DFT-r2SCAN run on P21/c phase of HfO2, polar-phase (001) in-plane lattice, ε∥ = +1%, this phase in its lowest-energy epitaxial orientation (remark: not checked against measurements) finished: computed band gap Eg = 4.62 eV
r2SCAN+rVV10 + harmonic transition-state theory on rescaled r2SCAN geometries and vibrations run on WN (Pm-3m), F migration by the interstitial mechanism, at rest F takes a site of N and pushes that atom out, under 1 bar of F2, as if the solution stayed dilute and no compound formed (remark: not checked against measurements; the lowest interstitial has a host atom off its site, which may take a high barrier to reach; in the undisturbed crystal it would dissolve less, bind to vacancies much more strongly and perhaps move faster; a lower path may have been missed; reaching this path from the most stable site may cost more; beyond the dilute limit, so only a formal value) finished: log10 permeability in atoms/(m·s) at 100 °C = -29.2, log10 permeability in atoms/(m·s) at 400 °C = -8.3, log10 permeability in atoms/(m·s) at 800 °C = 1.5
DFT-r2SCAN run on amorphous In-Ga-Zn oxide (In:Ga:Zn = 4:1:1), In atom (bonded to 5 O; 3.27 Å from the defect) at interstitial H (charge +1; as a hydroxyl; nearest metals Zn at 2.5 Å, In at 2.6 Å, Ga at 2.6 Å, In at 2.7 Å and In at 3.0 Å) (remark: not checked against measurements; a learned potential made the glass; without the cell's charged background, about 0.2 eV higher per unit of positive charge; with the core hole its sign may differ) finished: ΔEB(In 1s, initial state) with respect to the pristine-film In average = -0.18 eV, In 1s BE shift (initial state only, same atom, defective minus pristine) = -0.37 eV
ωB97M-V//ωB97X-D3(BJ) run on dissociative (e,2e) reaction of gas-phase FeH2 leading to neutral FeH and the H⁺ ion (remark: not checked against measurements; unsure, as CCSD(T) disagrees) finished: thermochemical onset at 0 K = 16.18 eV
DFT-PBEsol run on 4-formula-unit SrTiO3 perovskite supercell with 1 La substituted for Sr and 1 Al for Ti, lowest arrangement found, (001) film clamped to the lattice of LaNiO3, space group P2, pseudocubic axes a ≤ b (remark: not checked against measurements; for one orientation of the dopants) finished: lattice parameter a = 3.796 angstrom, length of lattice vector b = 3.796 angstrom, c = 3.928 angstrom, Vf.u. = 56.58 Å³, mean angle subtended at a shared anion by adjacent octahedral cations = 170.2 degrees
RPBE ΔSCF on r2SCAN+rVV10 geometries run on bare Ir(111), Cl atom (in Cl2Si; bonded to Si) of reacted SiH2Cl2 (split into Cl2Si (on Ir) and 2 × H (on Ir)), coverage 0.98 per nm² (remark: its lab check passed, but had no case like this; other products may be lower) finished: Cl 2p3/2 core-level binding energy (CLBE, Fermi-level reference, aligned to one measured peak) = 199.09 eV
r2SCAN+rVV10 run on antipolar o-Hf0.5Zr0.5O2 (Pbca) with Te substituted at 12.5% of the cation sites, unstressed, disorder represented by a single Hf14Zr14Te4O64 quasirandom cell finished: cell volume normalized per cation site = 34.02 Å³
optB88-vdW//rev-vdW-DF2 run on SiClOH on the Ru/Si-terminated CsCl-type RuSi(110) surface (remark: the same calculation in rev-vdW-DF2 missed its lab check) finished: formation energy (gas-phase reference states: H2O, SiH4, HCl, H2) = -2.74 eV
HSE06 on r2SCAN+rVV10 geometries run on unsupported (101) nanosheet comprising 8 cationic layers of orthorhombic Pca21-Hf0.5Zr0.5O2, polar direction c, Hf/Zr/Hf/Zr plane sequence, each surface loses 1 O per 37 Å² cell and gains 2 F per O lost (remark: not checked against measurements; it may have no barrier to the lower form; only metastable; the k-mesh can miss a band edge) finished: χ (bulk CBM, P⁺ surface) = 2.61 eV, electron affinity of the P− face measured from the bulk EC = 4.60 eV
r2SCAN-D4/SMD//B3LYP-D4 with no outer waters and a literature proton hydration energy run on aqueous equilibrium [CdF3(H2O)2]⁻ ⇌ [CdF3(OH)]²⁻ + H2O + H⁺ (remark: the same calculation in ωB97M-V/SMD missed its lab check; the method's mean absolute error on like measurements is 4.0 log units) finished: negative base-10 logarithm of the acid dissociation constant at 25 °C = 14.5
DFT-r2SCAN run on zinc-blende BP (F-43m), Cu on B's site finished: Bader charge of the Cu atom in charge state +1 = 0.18 e, Bader charge of the Cu atom in charge state 0 = 0.12 e, Bader charge of the Cu atom in charge state -2 = 0.05 e
CCSD(T)//ωB97X-D3(BJ) run on gaseous WCl(OH), name: chloro(hydroxo)tungsten (remark: not checked against measurements) finished: E(neutral) − E(anion) at the anion's equilibrium geometry = 1.67 eV